Simulation summary

Calculations on an O atom (bonded to 2 Ga and 1 Zn; 2.91 Å from the defect) at an O vacancy (charge 0; the missing O was bonded to 2 Ga and 1 Zn; nearest metals Ga at 1.5 Å, Ga at 1.6 Å, Zn at 1.9 Å, Zn at 3.1 Å and Ga at 3.7 Å) in low-density amorphous structure of InGaZnO4 at 5.24 grams per cubic centimetre with r²SCAN (remark: not checked against measurements; a learned potential made the glass; with the core hole its sign may differ) yield an initial-state contribution to the O 1s binding energy shift from the average over O atoms in the defect-free film of 0.13 eV and a defect-induced initial-state shift in the O 1s binding energy of the same atom of -0.22 eV.